Simulation summary

PET-OMat-S (machine-learned potential) predicts that a neutral Se-on-Zn antisite (site 5 of 5) in CdZn5S4Se2 in P3m1 (36-atom cell, from the pure elements) has a defect formation energy of 3.35 eV.
DFT-PBEsol gives HfTi5N6(100) surface in C2/m, monoclinic (slab thickness = 4.5 Å) a specific surface energy of 3.12 J/m^2.
DFT-PBE predicts that the (010) surface of FeAsS in P21/c (14.0 Å film) (remark: doubtful) has an EA of 4.66 eV.
DFT-r2SCAN predicts that the (10-11) surface of BaCd2P2 in P-3m1 (6.9 Å film) has an EA of 2.20 eV.